First-principles data

SiO2/Si(111), Si atom (bonded to 3 O at 1.61 to 1.63 Å and 1 Si at 2.33 Å; 1.2 Å from the defect's centre; 2.3 Å into the amorphous SiO2 from the interface) at an O vacancy (charge 0; 2.5 Å into the amorphous SiO2 from the interface) in a stack
functional: PBEsol ΔSCF on HSE06 geometries
remark: atoms' shifts narrowly missed their lab check; one small model of the interface; the frozen core made Si's shifts 12% too large in test molecules
Si 2p core-level shift (CLS) referenced to the same atom in the defect-free cell: -0.64 eV
initial-state contribution to the Si 2p core-level shift relative to the same atom without the defect: -0.24 eV
final-state (screening) contribution to the Si 2p binding energy shift relative to the same atom in the defect-free structure: -0.40 eV

Si3N4/Al0.25Ga0.75N (polar faces), Si atom (bonded to 3 N at 1.71 to 1.75 Å; 1.8 Å from the defect's centre; 1.6 Å into the amorphous Si3N4 from the interface at the metal face (0001) of Al0.25Ga0.75N) at an N vacancy (charge +1; 1.2 Å into the amorphous Si3N4 from the interface at the metal face (0001) of Al0.25Ga0.75N) in a stack
functional: HSE06 ΔSCF
remark: atoms' shifts narrowly missed their lab check; one small model of the interface; the frozen core made Si's shifts 12% too large in test molecules
Si 2p core-level shift (CLS) referenced to the same atom in the defect-free cell: 0.58 eV